DFT results

Task: estimate the PBEsol result for Ta2Fe2Ir3Rh (Fmmm) (remark: without LO-TO splitting).
Answer: highest zone-center phonon frequency 244 cm⁻¹